r2SCAN on HSE06 geometries gives the Si-vacancy pair (Si_{In}–v_{In}) in zinc-blende InP (charge -1, spin 1/2, about C1 symmetry, nucleus: Si with 4 P at 2.24 to 2.33 Å, part of the defect, 4.98 Å from the atom with the most spin) (remark: the isotropic part lacks core polarization) a ²⁹Si isotropic hf coupling (Axx + Ayy + Azz)/3 of 0.83 MHz and a ²⁹Si dipolar hyperfine coupling T (A∥ = a_iso + 2T) of -0.11 MHz.